amorphous InGaZnO4 of low density (4.75 g/cm³), O atom (bonded to 2 In and 1 Ga; 3.42 Å from the defect) at interstitial H (charge +1; as a hydroxyl; nearest metals Zn at 2.6 Å, In at 2.6 Å, In at 2.7 Å, Ga at 3.3 Å and Ga at 3.6 Å)
functional: DFT (r2SCAN)
remark: such values missed their lab check; a learned potential made the glass; includes a lasting rearrangement of the glass
oxygen-17 quadrupolar coupling C_Q: 6.20 MHz
EFG asymmetry parameter η: 0.18

gas-phase dissociation HfH(vinyl)3 → Hf(vinyl)3 + H
functional: ωB97M-V//ωB97X-D3(BJ)
remark: not checked against measurements
energy required to break the bond at T = 0 K: 3.36 eV

the reaction SiHI2* → SiHI* + I* on Si-terminated C54-TiSi2(111)
functional: rev-vdW-DF2
remark: this method missed its lab check
energy barrier for the surface reaction from the adsorbed initial state: 0.08 eV

the gas-phase reaction Zn(C2H5)F → ZnF + C2H5
functional: r2SCAN+rVV10//PBE0-D3(BJ)
remark: not checked against measurements
reaction enthalpy at 298 K: 274.8 kJ mol⁻¹

gas-phase reaction GaH2(OMe) → GaH(OMe) + H
functional: ωB97M(2)//PBE0-D3(BJ)
remark: not checked against measurements
bond-breaking enthalpy at 298 K: 334.3 kJ mol⁻¹

InAl7N8 (space group Cm), interstitial H, an ordered alloy
functional: DFT (r2SCAN)
hydrogen Bader net charge at a total defect charge of +1: 0.25 e
hydrogen Bader net charge at a total defect charge of -1: -0.88 e

4H-SiC, C–Mg complex (C<sub>Si</sub>–Mg<sub>Si</sub>), 4H polytype, charge 0, C1 but nearly Cs symmetry, local vibrational mode: the highest of 4, mainly a stretch of C-C
functional: RPBE at r2SCAN's lattice
remark: the ground state's spin is unsure
harmonic wavenumber ν̃: 1216 cm-1

Al (space group Fm-3m, #225), F–vacancy complex
functional: DFT (r2SCAN)
remark: not checked against measurements
base-10 logarithm of the number of vacancies per host atom needed to bind half of the fluorine atoms at 100 °C: -15.0
base-10 logarithm of the number of vacancies per host atom needed to bind half of the fluorine atoms at 400 °C: -8.5
base-10 logarithm of the number of vacancies per host atom needed to bind half of the fluorine atoms at 800 °C: -5.5

interstitial H at the coincidence interface of Al-terminated θ-CuAl2(001) with O-terminated α-quartz SiO2(0001), 1 solute per 1.08 nm², 3:5 surface unit cell match, twist angle 15°, SiO<sub>2</sub> strain 3.5% and -0.4%
functional: DFT (PBEsol)
remark: not checked against measurements; an idealized interface, with no sites tried inside the SiO2; the partner has distorted
minimum segregation energy over all sites, referenced to an interstitial site in bulk CuAl<sub>2</sub> (negative = attractive): -0.68 eV

dissociation step *Ir(C<sub>2</sub>H<sub>4</sub>)(CO)<sub>3</sub> → *Ir(CO)<sub>3</sub> + *C<sub>2</sub>H<sub>4</sub> on the (110) facet of IrAl terminated by both Al and Ir
functional: r2SCAN+rVV10//rev-vdW-DF2
remark: this method puts whole depositions too far uphill
reaction energy for separately adsorbed reactants and products: -0.49 eV

Si(100)-(2×1) slab fully F-capped at the dimers, one F per dimer atom, etch step F2(g) → F (on a further Si) + F (on its neighbour Si and a further Si), with the surface's Si-Si parted (the first reaction of F2 near the Ge-Si back bond of (*Si)2GeF2; once the site has reacted with 1 F2; Ge in place of the reacting Si atom), 1.18 nm² supercell
functional: RPBE//r2SCAN+rVV10
remark: r2SCAN+rVV10 missed its lab check on barriers; another bond may react more easily; the saddle may be that of another motion
ΔE‡ relative to the adsorbed state: 0.06 eV
relative energy of the transition state, with the separated reactants as zero: 0.28 eV
E<sub>b</sub>,rev: 4.85 eV
effective barrier, defined as the largest rise from any state to a later state: 0.28 eV

gas-phase dissociation ZrCp2⁻ → ZrCp + Cp⁻
functional: ωB97M-V//ωB97X-D3(BJ)
remark: not checked against measurements; a ground state's spin is unsure
dissociation energy (T = 0 K): 3.41 eV

O vacancy near the interface in HfO<sub>2</sub>/SiO<sub>2</sub>/Si(001), lower Si(001) face, interface 4 with a-SiO<sub>2</sub>, site 0.9 Å into the SiO<sub>2</sub>, bonded to 2 Si
functional: TASK
remark: one site in one model; one charge is only metastable; the same calculation in HSE06 missed its lab check
+1/0 CTL with respect to the VBM of Si: -1.39 eV

the gas-phase reaction Ni(acac)2 → Ni(acac) + acac, acac: acetylacetonate
functional: a collision-limit estimate on ωB97M(2)//PBE0-D3(BJ) with Lindemann falloff
remark: not checked against measurements; a ground state's spin is unsure
log₁₀ k<sub>ub</sub> (s⁻¹), upper bound at T = 300 °C and p(N<sub>2</sub>) = 100 Pa: -12.2

amorphous ternary oxide containing indium and gallium in a mole ratio of 3 to 1, O atom (bonded to 2 In and 1 Ga at 1.84 to 2.10 Å), quenched sample no. 2, free of defects
functional: DFT (r2SCAN)
remark: such values missed their lab check; a learned potential made the glass
oxygen-17 quadrupolar coupling C_Q: 5.27 MHz
EFG asymmetry parameter η: 0.51

CClBrI⁺ + H dissociation channel of the isolated, rearranged CHClBrI⁺ ion
functional: ωB97M-V//ωB97X-D3(BJ)
remark: not checked against measurements
dissociation energy (T = 0 K): 2.11 eV